First-principles data

| compound | system | method | remark | result |
|---|---|---|---|---|
| gaseous GeH2F2 | name: difluorogermane | PBE0-D3(BJ)//ωB97X-D3(BJ) | - | first vertical ionization energy 12.62 eV |
| gaseous SbCl | name: antimony monochloride | ωB97M-V//ωB97X-D3(BJ) | not checked against measurements | first vertical ionization energy 8.43 eV; IP_ad 8.35 eV; vertical EA 1.42 eV; EA_ad 1.56 eV; vertical electron detachment energy of the anion 1.63 eV |
| gaseous BrF2 | name: bromine difluoride | CCSD(T)//ωB97X-D3(BJ) | not checked against measurements | first vertical ionization energy 12.01 eV; IP_ad 10.42 eV; vertical EA 3.70 eV; EA_ad 4.59 eV; vertical electron detachment energy of the anion 4.84 eV |
| gaseous HfF4(PH3) | name: tetrafluoro(phosphine)hafnium | ωB97M-V//ωB97X-D3(BJ) | not checked against measurements | first vertical ionization energy 11.70 eV; IE_ad (cation made up of loosely associated fragments) 9.79 eV; EA_ad 0.15 eV; vertical electron detachment energy of the anion 1.25 eV |
| gaseous SiHF3 | name: trifluorosilane | ωB97M-V//ωB97X-D3(BJ) | - | first vertical ionization energy 14.33 eV; IP_ad 12.89 eV |
| gaseous GaCl(OH2) | name: aquachlorogallium | ωB97M-V//ωB97X-D3(BJ) | not checked against measurements | first vertical ionization energy 9.37 eV; IP_ad 8.67 eV; adiabatic EA with the anion optimized to a complex of weakly interacting fragments 0.27 eV; anion VDE (anion is a weakly bound complex of fragments) 0.73 eV |
| gaseous In(SiCl3)Cl2 | name: dichloro(trichlorosilyl)indium | r2SCAN-D4//ωB97X-D3(BJ) | not checked against measurements | first vertical ionization energy 9.87 eV; IP_ad 9.32 eV; vertical EA 1.18 eV; EA_ad 2.49 eV; vertical electron detachment energy of the anion 3.39 eV |
| gaseous AlH2(iBu) | name: dihydrido(isobutyl)aluminium | PBE0-D3(BJ)//ωB97X-D3(BJ) | - | first vertical ionization energy 9.42 eV; IP_ad 8.47 eV |